Calculated properties

r2SCAN meta-GGA gives AgO6V2 [No. 2] a square root of the per-axis mean-square displacement (MSD) of Ag at 0 K of 0.037 Å, a square root of the per-axis mean-square displacement (MSD) of V at 0 K of 0.038 Å and a square root of the per-axis mean-square displacement (MSD) of O at 0 K of 0.058 Å.

r2SCAN meta-GGA gives the 197Au Mössbauer spectrum of La8Rh5Au [I-4] an electric quadrupole splitting at the gold nucleus of -2.80 mm/s, an electric field gradient Vzz at Au of -26.4 ×10²¹ V/m² and an EFG asymmetry parameter η at the Au site of 0.00.

r2SCAN meta-GGA gives AgCd2GaO4 [No. 121] a square root of the per-axis mean-square displacement (MSD) of Ag at 298 K of 0.202 Å, a square root of the per-axis mean-square displacement (MSD) of Cd at 298 K of 0.126 Å, a square root of the per-axis mean-square displacement (MSD) of Ga at 298 K of 0.104 Å and a square root of the per-axis mean-square displacement (MSD) of O at 298 K of 0.123 Å.

r²SCAN with HSE06 band edges gives Si replacing vanadium in BiMgO5V [No. 14] (growth conditions giving the lowest defect formation energy) (remark: further charges may be stable) a ΔEf(q = 0) with the Fermi energy at the VBM of 1.51 eV and a ΔEf(q = -1) with the Fermi energy at the VBM of 2.69 eV.

r²SCAN+U+rVV10 shifted to the HSE06 gap gives Cl8Fe2PdRb [No. 12] a direct absorption coefficient at 589 nm of 14 per μm.

r²SCAN+rVV10 gives Ba3NaO2 [No. 63] an E above hull of 51 meV/atom, a density of states at the Fermi energy of 0.25 per eV per atom and a band value of the electronic specific heat coefficient of 3.48 mJ/(mol K²).

r2SCAN meta-GGA gives AgLa2Sc [No. 44] an electron count per formula unit in the interstitial region of 0.02.

r²SCAN with HSE06 band edges gives Al at an interstitial site in tetragonal rutile O2Sn (growth conditions giving the lowest defect formation energy) (remark: further charges may be stable) a formation energy (EF = Eg/2) of -0.99 eV.